L12 MnNi$_{3}$, (111) surface plane, 4.0 Å film by MEAM (force field) -> surface energy 1.56 J/m2
AlN$_{2}$W (space group P3m1), (11$\bar{2}$0) surface plane, 7.4 Å film by DFT (r2SCAN) -> electronic density of states near the Fermi level (within about 0.2 eV) 0.141 states/eV per atom
CoCuRu$_{2}$ (space group Pmmm), (110) surface plane, 6.3 Å film by DFT-PBEsol (remark: doubtful) -> electronic density of states near the Fermi level (within about 0.2 eV) 1.438 states/eV per atom
cubic CTi, (110) surface plane, 6.1 Å film by DFT-PBE -> surface energy 3.48 J/m2 [expt.: CTi (Fm-3m): mean surface energy = 1.19 J/m² (polycrystal)]
LuN, (001)-oriented slab, about 10 Å thick by PW91 -> ionization potential (IP) 3.32 eV
SSeSn (space group Pm) by PET-OMat-S+D3(BJ) (machine-learned potential) -> cell volume per atom 24.3 Å³ per atom
N$_{4}$ThY$_{3}$ (space group Pm$\bar{3}$m) by PET-MAD-S 1.6 (machine-learned potential) -> G$_{Hill}$ 105.7 GPa, E$_{VRH}$ 255.6 GPa, highest Gamma-point phonon wavenumber of the calculated cell 368.5 cm^-1, ThN–YN mixing energy (Fm$\bar{3}$m endmembers as reference) 21.95 meV per atom, Voigt-Reuss-Hill Poisson ratio ν$_{VRH}$ 0.209, polycrystalline longitudinal elastic wave velocity v$_{l}$ 6.200 km/s
GeO$_{4}$Sn (space group P$\bar{4}$2$_{1}$m) by RPBE+D3 (remark: doubtful: it includes the strain energy of another functional's geometry) -> ΔE$_{f}$ -1.53 eV/atom